First-principles data

Formula  Space group  Functional  Index of refraction along a at a wavelength of 589 nm  Refractive index for 589 nm light polarised parallel to the b-axis  Index of refraction for c-polarized light (589 nm)
MnPaSe3  Cmcm  r2SCAN shifted to the HSE06 gap  2.42  3.31  3.73